DFT results

| Formula | Symmetry | Method | Result |
|---|---|---|---|
| Ba3CuAu3 | No. 44 | r²SCAN | absorption cross section per particle volume (C_abs/V) for a small sphere immersed in water, 400 to 700 nm 31 μm²/μm³; absorption cross section per particle volume (C_abs/V) for a small sphere immersed in water, 700 to 1350 nm 8.2 μm²/μm³ |
| Ag2CuPt2O6 | No. 12 | HSE | maximum absolute local magnetic moment on Cu (atomic-sphere integration) 0.76 μ_B |
| C12H19N3O3 | No. 4 | r2SCAN+rVV10 | enthalpy of formation -0.31 eV/atom |
| V8Ga | No. 69 | r²SCAN | absorption cross section per particle volume (C_abs/V) for a small sphere immersed in water, 400 to 700 nm 10 μm²/μm³; absorption cross section per particle volume (C_abs/V) for a small sphere immersed in water, 700 to 1350 nm 4.0 μm²/μm³ |
| Sm2Pt6P3 | No. 141 | r²SCAN | mean Bader basin volume V_Bader of Sm 16.6 Å³; mean Bader basin volume V_Bader of Pt 19.7 Å³; mean Bader basin volume V_Bader of P 13.7 Å³ |
| Pt7In | Fm-3m | r²SCAN | atomic volume 15.7 A^3/atom |
| Cs2NbF6 | No. 63 | HSE | calculated minimum vertical gap between the valence and conduction bands 2.39 eV |
| Ca2RuO4 | Pbca | r²SCAN | conduction-band effective mass along c 2.8 m0; b-axis electron effective mass 7.9 m0; electron effective mass along a 25 m0 |
| Hf4Ni4Si7 | No. 139 | r²SCAN | interband contribution to ε2 at 3 eV 15; interband contribution to ε2 at 5 eV 14 |
| CuScSe2 | No. 62 | HSE | calculated energy gap 1.77 eV |
| MgNiP | No. 62 | r²SCAN | reflectance trough wavelength 660 nm; dip reflectance 29 % |
| K3GdNb2O8 | No. 164 | r²SCAN | enthalpy of formation -2.81 eV/atom |
| LiHgCdF6 | P312 | r²SCAN | total magnetic moment per atom 0.11 μB/atom |
| Nb3Te2Se4 | No. 156 | r2SCAN+rVV10 | calculated fundamental gap including spin–orbit effects 0.00 eV |
| ordered NiSb0.75As0.25 | No. 187 | r²SCAN | calculated energy gap 0.00 eV |
| Na2Pd(SeO3)2 | C2/m | r²SCAN | atomic volume 15.8 A^3/atom |
| Zr8VSn2 | Immm | r²SCAN | density of states at the Fermi level with spin-orbit coupling 0.79 per eV per atom |
| Mg(VO)2(PO4)2 | No. 5 | r2SCAN+U | enthalpy of formation -2.58 eV/atom |
| CuAl2Se4 | No. 111 | r²SCAN | modulus of the aluminum nuclear quadrupole coupling e²Qq/h 0.916 MHz; highest ν_NQR(Al) 0.262 MHz; principal EFG component Vzz at the Se site -8.62 ×10²¹ V/m²; EFG asymmetry parameter η at the Se site 0.26 |
| Hf5B6 | Cmmm | r²SCAN | N_5d(EF) of Hf in states/(eV·Hf atom) 0.55; N_2p(EF) of B in states/(eV·B atom) 0.080 |
| K5HCl4 | R-3m | r2SCAN+rVV10 | average K Bader charge 0.84 e; average H Bader charge -0.79 e; average Cl Bader charge -0.85 e |
| SrRhSi3 | No. 107 | r²SCAN | principal EFG component Vzz at the Sr site 2.09 ×10²¹ V/m²; EFG asymmetry parameter η at the Sr site 0.00; modulus of the strontium nuclear quadrupole coupling e²Qq/h 15.4 MHz; highest ν_NQR(Sr) 2.57 MHz; principal EFG component Vzz at the Rh site -2.61 ×10²¹ V/m²; EFG asymmetry parameter η at the Rh site 0.00 |
| Ti2MoZn | No. 123 | r²SCAN | optical reflectivity R at 450 nm 58 %; optical reflectivity R at 550 nm 59 %; optical reflectivity R at 633 nm 58 %; optical reflectivity R at 650 nm 58 % |
| Ca2Bi2Se5 | No. 164 | r2SCAN+rVV10 | mean Bader basin volume V_Bader of Ca 13.8 Å³; mean Bader basin volume V_Bader of Bi 24.2 Å³; mean Bader basin volume V_Bader of Se 34.8 Å³ |
| C20H26N4O6S2 | No. 2 | r2SCAN + SOC | magnitude of the valence-band spin splitting 0.00 meV; valence-band spin-splitting coefficient α 0.00 eV Å; spin splitting of the conduction band 0.00 meV; spin-splitting parameter α of the conduction band 0.00 eV Å |
| Y2ScVO6 | No. 146 | HSE | calculated minimum vertical gap between the valence and conduction bands 3.17 eV |
| La3Ta2P2N4 | No. 139 | r²SCAN | reflectance trough wavelength 420 nm; dip reflectance 37 % |
| Ca6Mg3Ag | No. 11 | r²SCAN | free-carrier plasma frequency 2.70 eV; root-mean-square Fermi velocity 3.16 ×10⁵ m/s; electrical resistivity times electron MFP 24.4 ×10⁻¹⁶ Ω m²; minimum plasma energy ħω_p 2.54 eV; highest plasma frequency ωp in any direction 2.92 eV; ρλ along the most favorable axis 22.5 ×10⁻¹⁶ Ω m² |
| MgPt2In | No. 25 | r²SCAN | interband contribution to ε2 at 3 eV 9.3; interband contribution to ε2 at 5 eV 6.2 |
| LiPTeO5 | No. 2 | r2SCAN + SOC | magnitude of the valence-band spin splitting 0.00 meV; valence-band spin-splitting coefficient α 0.00 eV Å; spin splitting of the conduction band 0.00 meV; spin-splitting parameter α of the conduction band 0.00 eV Å |
| Ra3PoSe2 | P-3m1 | r2SCAN+rVV10 | principal EFG component Vzz at the Po site 9.79 ×10²¹ V/m²; EFG asymmetry parameter η at the Po site 0.00; principal EFG component Vzz at the Se site -1.07 ×10²¹ V/m²; EFG asymmetry parameter η at the Se site 0.00 |
| LaMg2NbN4 | No. 31 | r²SCAN | K/G 2.68; speed of longitudinal sound waves 6.06 km/s; transverse sound velocity 3.02 km/s; Debye velocity 3.39 km/s; Debye temperature (ΘD) 409 K; amorphous limit of the lattice thermal conductivity 1.1 W/(m K) |